PBEsol run on Fe2Pd8Au, (001) film, film thickness ~12 Å, plane indexed on the ordered lattice finished: work function = 4.63 eV
r²SCAN run on Ba2PtPd(010) surface (P21/m), 4.6 Å thick layer finished: work function = 1.90 eV
HSEsol run on SrRuIrSi2(100) surface (I-4m2), 10.4 Å thick layer finished: work function = 3.96 eV
HSE06 run on Ta3Al(010) surface (Cmcm), 14.2 Å thick layer finished: work function = 4.50 eV
HSE06 run on Sb3Te2 (R-3m), (11-20) surface, 10.5 Å film finished: work function = 4.85 eV
HSE06+D3(BJ) run on In3Se4 (R-3m), sheet, 1-layer-thick film (remark: doubtful) finished: work function = 5.05 eV
PBEsol run on CaNiGa2(001) surface (Cmcm), 13.8 Å thick layer finished: work function = 4.14 eV
HISS run on NiGeP3(010) surface (Cc), 5.3 Å thick layer finished: work function = 4.69 eV
r²SCAN+rVV10 run on LiNbFeSn (F-43m), (110) surface, 6.5 Å film finished: work function = 3.53 eV
LDA run on Zr2S3(010) surface (C2/m), 16.1 Å thick layer finished: work function = 4.39 eV
r²SCAN run on Sr2CaGa2Ge2(010) surface (Immm), 4.6 Å thick layer finished: work function = 2.80 eV
PBEsol run on HfTa2Al2, (100) film, ≈11-Å-thick layer with the outermost Al substituted by Ga, indices in the ordered crystal's lattice basis finished: work function = 4.25 eV
PBEsol run on MoCo3Al2(110) surface (P4/mmm), 3.9 Å thick layer finished: work function = 4.65 eV
r²SCAN run on Ir2PdSn4(10-11) surface (R-3m), 10.8 Å thick layer finished: work function = 4.39 eV
BLYP run on ordered PdGe0.5Si0.5(100) surface (P21), 14.8 Å thick layer finished: work function = 4.15 eV
optB86b-vdW run on Nb2Pd (Fmmm), (100) surface, 9.0 Å film finished: work function = 4.10 eV
WC run on BaMgAu2Zn, (100) film, about 9 Å thick, with Cd for the outermost Au finished: work function = 2.52 eV
r²SCAN run on NaCl-type SnSe(110) surface, 14.7 Å thick layer finished: work function = 4.19 eV; vs experimental value: SnSe (Pnma): work function = 3.9 eV
r²SCAN run on Y5CS5(010) surface (C2/m), 8.1 Å thick layer finished: work function = 2.88 eV
PBEsol run on Hf2CrSi2(100) surface (P4/mbm), 9.6 Å thick layer finished: work function = 3.89 eV
HSE06 run on InSn3Bi(100) surface (P21/m), 7.7 Å thick layer finished: work function = 3.77 eV
r²SCAN+SOC run on YRh2B2C (I4/mmm), (100) surface, 5.6 Å film finished: work function = 4.23 eV
r²SCAN run on Y5N(11-20) surface (R-3m), 3.5 Å thick layer finished: work function = 2.85 eV
HSE03+SOC run on BaPt2Al2(100) surface (P4/nmm), 4.4 Å thick layer finished: work function = 3.02 eV
PBEsol run on MgIr4, (110) film, about 13 Å thick ({210} on the underlying cubic axes), with Pt for the outermost Ir finished: work function = 5.31 eV
BEEF-vdW run on Sc5BiSe4 (Immm), (001) surface, 9.7 Å film finished: work function = 3.42 eV
HSE06 run on Sc2FeCo3(10-10) surface (P63/mmc), 12.6 Å thick layer (remark: doubtful) finished: work function = 3.27 eV
HSEsol run on YHf5N6(010) surface (C2/m), 9.6 Å thick layer finished: work function = 3.20 eV
PBEsol run on Zr4NiZn3(110) surface (P4/mmm), 6.9 Å thick layer finished: work function = 3.99 eV
PBEsol run on Fe3Pt2Ni (P4/mmm), (110) surface, 7.5 Å film finished: work function = 4.99 eV
HSE06 run on Mg2PdSn2, (101) film, about 9 Å thick (on the ordered crystal's own axes), with In for the outermost Mg finished: work function = 4.22 eV
PBEsol run on Sc2Al3Ge2, (100) film, film thickness ~10 Å, plane indexed on the ordered lattice finished: work function = 4.01 eV